Simulation summary

crystal; system; functional; remark; IR intensity per cell with the field normal to the surface [km/mol]
OH-terminated α-cristobalite SiO2(101) with 4.9 single Si-OH groups per nm²; band of the O-H stretch of weakly hydrogen-bonded OH bonded to Hf and Si (one mode per cell) at the reacting site after the step O-HfBr3* + NH3 → O-HfBr2(NH2)* + HBr (earlier: HfBr4 binds at O-H and loses Br as HBr), 1.6 nm² per periodic cell; DFT-PBEsol; "not checked against measurements; another conformer than in r2SCAN+rVV10; the product may have lower forms"; 22